Bi3InTa4O16 (P2) by r²SCAN+rVV10 -> energy of the next band above the CBM at the same k-point, relative to the CBM 1.03 eV, smallest separation ΔE_min to the next band for near-edge hole states 0.02 eV, mh* along the lightest direction 1.19 m_0, hole effective mass in the heaviest direction 10.22 m_0, energy separation between the VBM and the opposite-spin valence band edge 0.00 eV, energy separation between the highest and second-highest valence bands at the VBM k-point 0.36 eV